reduced-density amorphous InGaZnO₄ (ρ = 4.75 g cm⁻³), Zn atom (bonded to 5 O at 1.98 to 2.26 Å), quenched structure 8, no defects; r²SCAN with semicore states (remark: such values missed their lab check; a learned potential made the glass); C_Q (e²qQ/h) of ⁶⁷Zn 22.4 MHz